We ran RPA+ on r2SCAN's orbitals on B_i migration in monoclinic hafnia (charge state +3) (remark: this method missed its lab check) and found that its Em along [0 0 1] is 0.54 eV.
When Se migration by the interstitial mechanism in rock-salt BaSe (Fm-3m) (path: the easiest) is calculated with HSE06 on a learned potential's paths, the migration barrier is 0.08 eV.
We ran r2SCAN on Be_i migration in bulk 2H-tungsten disulphide (charge state +2) and found that its 2D migration barrier in the (0 0 1) plane is 0.71 eV.
We ran RPA+ on HSE06's orbitals on Mg_i migration in zinc-blende boron nitride (charge state +2) (remark: this method missed its lab check) and found that its ΔEm for three-dimensional migration is 1.57 eV.
We ran HSE06 on C_i migration in rutile titania (charge state +4) and found that its Em along [0 0 1] is 0.87 eV.
We ran RPA+ on HSE06's orbitals on Ge_i migration in monoclinic zirconium dioxide (charge state 0) (remark: this method missed its lab check) and found that its migration energy barrier Em within the (1 0 0) plane is 2.71 eV.
When Li_i migration in zinc-blende gallium(III) phosphide (charge state +1) is calculated with CCSD(T) embedded in RPA+ (remark: The region's orbitals weren't clearly set apart from the rest in both structures, so the two regions may not be alike), the ΔEm for three-dimensional migration is 0.66 eV.
We ran RPA+ on r2SCAN's orbitals on S migration by the vacancy mechanism in BaS (rock-salt, charge +2) (remark: not checked against measurements) and found that its migration energy for a nearest-neighbour jump of 4.54 Å is 1.65 eV.
When Si migration by the interstitial mechanism in BAs (zinc-blende, charge +2) is calculated with HSE06 (remark: In r2SCAN a form with the displaced host atom further from the guest, or the host further rearranged, lies up to 0.8 eV below the lowest compact form; this method missed its lab check), the ΔEm for three-dimensional migration is 1.57 eV.
We ran HSE06 on As_i migration in garnet Y3Al5O12 (charge state +3) and found that its Em along [1 1 1] is 0.81 eV.
We ran RPA+ on HSE06's orbitals on F_i migration in zircon-type hafnium orthosilicate (charge state -1) (remark: In this method r2SCAN's two structures are level within 0.03 eV, so they probably aren't its own minimum and saddle, and its own barrier may be higher; this method missed its lab check) and found that its Em along [0 0 1] is 0.06 eV.
We ran HSE06 on As-vacancy-assisted migration of As-site N in zinc-blende gallium(III) arsenide (charge state +1) and found that its ΔEm for 3D migration is 2.65 eV and its highest solute-jump saddle-point energy Esp is 2.65 eV.